First-principles data

[HSE06 hybrid DFT] hexagonal La2O3 in P-3m1, Al on La's site next to Sr on La's site, charge 0, spin 1/2, about C1 symmetry, nucleus: La with 7 O at 2.33 to 2.70 Å, 2.63 Å from the atom with the most spin (remark: a lower, rearranged state exists; the isotropic part lacks core polarization): ¹³⁹La Fermi contact hyperfine coupling = 9.85 MHz, ¹³⁹La dipolar hyperfine term A_dip (A∥ = A_iso + 2A_dip) = 27.0 MHz